{"compound": "Ca5Pd4Ag", "space_group": "P4/mmm", "system": "(101) surface, 3.4 Å film", "method": "HSE06", "remark": "doubtful: it includes the strain energy of another functional's geometry", "surface energy per unit area [J m-2]": 0.90}
{"compound": "TaNbMoP3", "space_group": "Amm2, #38", "system": "(0 1 0) facet, 6.5 Å film", "method": "r2SCAN", "remark": "doubtful: the cells may differ in a second way, such as a distortion that only some of them made, so their differences needn't come from the stated change", "surface energy per unit area [J m-2]": 2.36}